Simulation summary

Compound; Space group; Case; lab value; Functional; Result
GeMnTi₆; P6̄m2; -; -; r2SCAN meta-GGA; "volumetric mass density 5.32 g/cc; formation energy ΔEcp relative to the most competing phases 71 meV atom⁻¹; cohesive energy Ec 4.61 eV atom⁻¹; electronic DOS g(EF) 0.74 per eV per atom"
Mg₃P₄Sr₂Zn; Pm; -; -; LAK; "volumetric mass density 3.19 g/cc; formation energy ΔEcp relative to the most competing phases 2 meV atom⁻¹"
GeO₂Zr₂; Pmmn; -; -; r2SCAN meta-GGA; "volumetric mass density 6.58 g/cc; formation energy ΔEcp relative to the most competing phases 152 meV atom⁻¹; cohesive energy Ec 6.63 eV atom⁻¹; electronic DOS g(EF) 0.12 per eV per atom"
C₃Mn₄N; P6̄m2; -; -; r2SCAN meta-GGA; "volumetric mass density 7.26 g/cc; formation energy ΔEcp relative to the most competing phases 392 meV atom⁻¹; cohesive energy Ec 4.90 eV atom⁻¹; electronic DOS g(EF) 0.37 per eV per atom"
iron orthovanadate; Cc; -; FeVO4 (P-1): density = 3650 kg/m³; r2SCAN+U; "volumetric mass density 4.52 g/cc; formation energy ΔEcp relative to the most competing phases 57 meV atom⁻¹"
Au₂HfO₅; P1̄; -; -; r2SCAN meta-GGA; "volumetric mass density 10.31 g/cc; formation energy ΔEcp relative to the most competing phases 72 meV atom⁻¹; cohesive energy Ec 4.87 eV atom⁻¹"
WRu4; Cmcm; -; -; r2SCAN meta-GGA; "volumetric mass density 13.98 g/cc; cohesive energy Ec 6.63 eV atom⁻¹; electronic DOS g(EF) 0.884 per eV per atom"
Co6PdPt; P-6m2; -; -; r2SCAN meta-GGA; "volumetric mass density 11.39 g/cc; formation energy ΔEcp relative to the most competing phases 8 meV atom⁻¹; cohesive energy Ec 4.82 eV atom⁻¹; electronic DOS g(EF) 0.44 per eV per atom"
Ba5(BO3)3Cl; C2221; -; -; r2SCAN meta-GGA; "volumetric mass density 4.82 g/cc; formation energy ΔEcp relative to the most competing phases -14 meV atom⁻¹; cohesive energy Ec 6.14 eV atom⁻¹"
GeNi₂O₅Zn; C2; -; -; r2SCAN+U; "volumetric mass density 6.23 g/cc; formation energy ΔEcp relative to the most competing phases 61 meV atom⁻¹"
Fe₇Ti₆Zn₅; P3̄m1; spin polarisation off; -; r2SCAN meta-GGA; "volumetric mass density 7.12 g/cc; cohesive energy Ec 3.78 eV atom⁻¹; electronic DOS g(EF) 1.39 per eV per atom"
CaLaNi6Cu4; P6/mmm; -; -; DFT (PBEsol); "volumetric mass density 7.83 g/cc; electronic DOS g(EF) 0.61 per eV per atom"
CSn₂V₆; P3̄m1; -; -; DFT (PBEsol); "volumetric mass density 7.41 g/cc; formation energy ΔEcp relative to the most competing phases -11 meV atom⁻¹; electronic DOS g(EF) 0.77 per eV per atom"
CrRuSi2; P21; -; -; r2SCAN meta-GGA; "volumetric mass density 6.84 g/cc; formation energy ΔEcp relative to the most competing phases 22 meV atom⁻¹; cohesive energy Ec 5.22 eV atom⁻¹; electronic DOS g(EF) 0.11 per eV per atom"
HfP2Se6; C2; -; -; r2SCAN+rVV10; "volumetric mass density 4.84 g/cc; cohesive energy Ec 3.92 eV atom⁻¹"
CoIr₂S₅; Pmn2₁; -; -; r2SCAN+rVV10; "volumetric mass density 7.50 g/cc; formation energy ΔEcp relative to the most competing phases 41 meV atom⁻¹; cohesive energy Ec 4.94 eV atom⁻¹; electronic DOS g(EF) 0.12 per eV per atom"
Rb4Ag4BrF15; Cm; -; -; r2SCAN meta-GGA; "volumetric mass density 4.14 g/cc; formation energy ΔEcp relative to the most competing phases 57 meV atom⁻¹; cohesive energy Ec 3.03 eV atom⁻¹"
NdPd3H4; P-421m; -; -; HSE06+D3; volumetric mass density 9.44 g/cc
S₄SnZr; P2/c; -; -; r2SCAN+rVV10; "volumetric mass density 4.02 g/cc; cohesive energy Ec 4.72 eV atom⁻¹"
SSe₂Th₃; Immm; -; -; r2SCAN meta-GGA; "volumetric mass density 9.69 g/cc; formation energy ΔEcp relative to the most competing phases 8 meV atom⁻¹; cohesive energy Ec 6.13 eV atom⁻¹; electronic DOS g(EF) 0.70 per eV per atom"
CoPd₂Se₂; Ibam; -; -; DFT (PBEsol); "volumetric mass density 9.32 g/cc; formation energy ΔEcp relative to the most competing phases -41 meV atom⁻¹; electronic DOS g(EF) 0.59 per eV per atom"
O₂ScZn; P4̄m2; -; -; r2SCAN meta-GGA; "volumetric mass density 4.73 g/cc; formation energy ΔEcp relative to the most competing phases 126 meV atom⁻¹; cohesive energy Ec 5.49 eV atom⁻¹; electronic DOS g(EF) 0.03 per eV per atom"
Ba4CoS5; P4/mmm; -; -; r2SCAN meta-GGA; "volumetric mass density 3.78 g/cc; formation energy ΔEcp relative to the most competing phases 297 meV atom⁻¹; cohesive energy Ec 4.51 eV atom⁻¹"
CuMn₂O₃; C2/m; -; -; r2SCAN+U; "volumetric mass density 5.27 g/cc; formation energy ΔEcp relative to the most competing phases 63 meV atom⁻¹; electronic DOS g(EF) 0.08 per eV per atom"
C₂La₂Rh₃; C2/m; -; -; r2SCAN meta-GGA; "volumetric mass density 7.92 g/cc; formation energy ΔEcp relative to the most competing phases 193 meV atom⁻¹; cohesive energy Ec 6.01 eV atom⁻¹; electronic DOS g(EF) 0.75 per eV per atom"
thiospinel CuTi2S4; Fd-3m; -; -; r2SCAN meta-GGA; "volumetric mass density 3.84 g/cc; formation energy ΔEcp relative to the most competing phases -25 meV atom⁻¹; cohesive energy Ec 4.94 eV atom⁻¹; electronic DOS g(EF) 0.46 per eV per atom"
BaCo₄Pt₂; P4₂/mnm; -; -; r2SCAN meta-GGA; "volumetric mass density 10.58 g/cc; formation energy ΔEcp relative to the most competing phases 280 meV atom⁻¹; cohesive energy Ec 4.71 eV atom⁻¹; electronic DOS g(EF) 0.48 per eV per atom"
FeGe₃Pd₂; Pnma; -; -; DFT (PBEsol); "volumetric mass density 9.10 g/cc; formation energy ΔEcp relative to the most competing phases 30 meV atom⁻¹; electronic DOS g(EF) 0.42 per eV per atom"
Pt₉Si; P4/m; -; -; r2SCAN meta-GGA; "volumetric mass density 19.69 g/cc; formation energy ΔEcp relative to the most competing phases 105 meV atom⁻¹; cohesive energy Ec 5.72 eV atom⁻¹; electronic DOS g(EF) 0.93 per eV per atom"
LaSc2N3; Imm2; -; -; r2SCAN meta-GGA; "volumetric mass density 5.30 g/cc; formation energy ΔEcp relative to the most competing phases 114 meV atom⁻¹; cohesive energy Ec 6.24 eV atom⁻¹"
CoRhSi; Cmcm; -; -; r2SCAN meta-GGA; "volumetric mass density 8.66 g/cc; cohesive energy Ec 5.49 eV atom⁻¹; electronic DOS g(EF) 0.546 per eV per atom"
S₈Sb₂Zr₃; R3̄m; -; -; HSE06+D3; volumetric mass density 4.33 g/cc